{"compound": "intermetallic Y₂PdAu₃Ga₄", "space_group": "C222, #21", "system": "Pb_Ga center (site 2 of 3), 1 in 12", "method": "PET-OMat-S (machine-learned potential)", "ΔE_sub [eV]": 1.09}